Q: What does r²SCAN give for ScInS2 (P63/mmc, hexagonal)?
A: The formation energy is -1.51 eV per atom.

Task: estimate the r²SCAN result for RbYO2 (R-3m, rhombohedral).
Answer: formation energy -2.96 eV per atom

Q: What does r²SCAN give for Mg2NbN3 (C2/c, monoclinic)?
A: The formation energy is -1.24 eV per atom.

Task: estimate the r²SCAN result for NaSr3Ti2V2N8 (P4mm, tetragonal).
Answer: formation energy -1.36 eV per atom